Calculated properties

Calculations on the gas-phase ion-pair formation e⁻ + W(CO)5(py) → W(CO)4(py)⁻ + CO⁺ + e⁻ (py: pyridine) with ωB97M-V//ωB97X-D3(BJ) (remark: not checked against measurements) yield a reaction threshold energy from thermochemistry at 0 K of 14.42 eV. With ωB97M-V//ωB97X-D3(BJ), we obtain for neutral loss of NCO on electron ionization of gaseous Sb(NCO)₃ (products: Sb(NCO)₂⁺ + NCO + 2 e⁻) (remark: not checked against measurements) a reaction threshold energy from thermochemistry at 0 K of 11.35 eV. Calculations on the gas-phase dissociative ionization e⁻ + Zr(NCO)(NMe2)3 → Zr(NCO)(NMe2)2 + NMe2⁺ (rearranged) + 2 e⁻ with B2GP-PLYP-D3(BJ)//ωB97X-D3(BJ) (remark: not checked against measurements) yield a reaction threshold energy from thermochemistry at 0 K of 9.70 eV. With r2SCAN-D4//ωB97X-D3(BJ), we obtain for the gas-phase dissociative ionization e⁻ + WCl₅(py) → WCl₄(py) + Cl⁺ + 2 e⁻ (py: pyridine) (remark: not checked against measurements) a reaction threshold energy from thermochemistry at 0 K of 15.98 eV. Calculations on the gas-phase ion-pair formation e⁻ + SeMe(SMe) → SeMe⁻ + SMe⁺ (rearranged) + e⁻ with B2GP-PLYP-D3(BJ)//ωB97X-D3(BJ) (remark: not checked against measurements) yield a reaction threshold energy from thermochemistry at 0 K of 8.59 eV. Calculations on the gas-phase dissociative ionization e⁻ + BMe2(OtBu) → BMe(OtBu) + CH3⁺ + 2 e⁻ with CCSD(T)//ωB97X-D3(BJ) (remark: not checked against measurements) yield a reaction threshold energy from thermochemistry at 0 K of 14.03 eV. Calculations on the gas-phase dissociative ionization e⁻ + LaCl3(NCMe) → LaCl3 + MeCN⁺ + 2 e⁻ (NCMe: acetonitrile) with CCSD(T)//ωB97X-D3(BJ) (remark: not checked against measurements) yield a reaction threshold energy from thermochemistry at 0 K of 13.29 eV. Calculations on the gas-phase dissociative ionization e⁻ + CoCp(py) → CoCp⁺ + pyridine + 2 e⁻ (py: pyridine) with ωB97M-V//ωB97X-D3(BJ) (remark: not checked against measurements) yield a reaction threshold energy from thermochemistry at 0 K of 8.11 eV. With r2SCAN-D4//ωB97X-D3(BJ), we obtain for the gas-phase dissociative ionization e⁻ + SnH3(SMe) → SnH3 + SMe⁺ (rearranged) + 2 e⁻ (remark: not checked against measurements) a reaction threshold energy from thermochemistry at 0 K of 10.75 eV. With r2SCAN-D4//ωB97X-D3(BJ), we obtain for the gas-phase dissociative electron attachment e⁻ + W(CO)5(thf) → W(CO)5⁻ + THF (thf: tetrahydrofuran) (remark: not checked against measurements) a reaction threshold energy from thermochemistry at 0 K of -1.07 eV. Calculations on the gas-phase ion-pair formation e⁻ + Ga(NH2)(NHtBu)2 → Ga(NHtBu)2⁺ + NH2⁻ + e⁻ with B2GP-PLYP-D3(BJ)//ωB97X-D3(BJ) (remark: not checked against measurements) yield a reaction threshold energy from thermochemistry at 0 K of 8.89 eV. Calculations on the gas-phase dissociative ionization e⁻ + AsMe2(SiMe3) → AsMe2⁺ + SiMe3 + 2 e⁻ with PBE0-D3(BJ)//ωB97X-D3(BJ) (remark: not checked against measurements) yield a reaction threshold energy from thermochemistry at 0 K of 10.63 eV.